Computed values

[DFT (PBEsol)] Cd4Hg3S6Se [No. 160] (remark: without LO-TO splitting): ω_max(Γ) = 291 cm^-1
[DFT-LDA] TaIrCoAl [No. 160]: net magnetization = 0.00 μB/atom
[DFT (PBEsol)] K2LiNbO4 [I-4]: elastic stiffness constant C33 = 32.71 GPa, elastic stiffness constant C44 = 17.86 GPa, polycrystalline Poisson's ratio ν (Hill average) = 0.343, longitudinal acoustic velocity (polycrystalline average) = 4.234 km/s, isotropic aggregate V_S = 2.068 km/s, Debye temperature Θ_D from the average sound velocity = 273.6 K
[SevenNet-0 (machine-learned potential)] Nb2IrPd [No. 123]: Voigt–Reuss–Hill shear modulus = 46.15 GPa, E_Hill = 128.9 GPa, elastic stiffness constant C11 = 242.0 GPa, elastic stiffness constant C12 = 166.2 GPa, elastic stiffness constant C13 = 195.1 GPa, elastic stiffness constant C33 = 312.7 GPa
[MS-PBEl] Mg2AlBiO6 [No. 146]: electron effective mass m* = 0.42 m_0
[PET-OMat-S+D3(BJ) (machine-learned potential)] Sn3Pt2S8Se2 [No. 156], -1.5% [11-20] uniaxial strain: lowest q = 0 optical phonon frequency ν_opt (minus sign if imaginary) = 17.23 cm^-1
[vdW-DF2] ThOHCl [No. 166]: mean atomic volume = 18.0 Å³/atom
[HLE17] ZB indium phosphide, [110]–[001] shear strain: +1.2%: computed energy gap = 0.90 eV [experiment: unstrained InP (F-43m): band gap 1.42 eV]